Computed values

crystal, symmetry, theory, "mean ε2 over 800–2500 nm (interband only, no Drude term)"
HfRh2Ag, P4/mmm, r2SCAN, 21
HfNiAu, Cmcm, r2SCAN, 9.3
Hf2Zn2In, Cmmm, r2SCAN, 28
LaNiAuSi2, I-4m2, r2SCAN, 21
Nb4C2SbP, P-6m2, r2SCAN, 39
CaLaPd2Cu2, P-3m1, r2SCAN, 25
BaAgGe2, Cmcm, r2SCAN, 12
La2Ru12P7, P-6, r2SCAN, 35
LaGaN, Cmcm, r2SCAN, 8.5
CaCuAs2, Pnma, r2SCAN, 18
Ca3CuZn8, R3m, r2SCAN, 53
Sc6SbAs3S2, C2/m, r2SCAN, 5.1